When the band of the Mo-Cl stretch of Cl bonded to Mo (mixed with the Mo-O stretch of OH bonded to Mo and Si; 2 modes per cell) at the reacting site before the step O-H* + O-MoCl4* → (O)2MoCl3* + HCl (earlier: MoCl5 binds at O-H and loses Cl as HCl) on amorphous SiO2 slab bearing 4.1 OH per square nanometer of surface (lateral cell size 1.5 nm²) is calculated with DFT-PBEsol (remark: such values missed their lab check in r2SCAN+rVV10; one small patch, and a learned potential made the glass; less sure, as it couples to atoms that were held), the harmonic wavenumber (intensity-weighted mean) is 429 cm-1.